Calculated properties

We ran PET-OMat-S (machine-learned potential) on NaSbSe₂ (space group R-3m, rhombohedral) (-0.75% isotropic strain within the (11-20) plane) and found that its energy relative to the unstrained cell is 0.666 meV/atom and its mean in-plane stress, positive in tension is -0.554 GPa.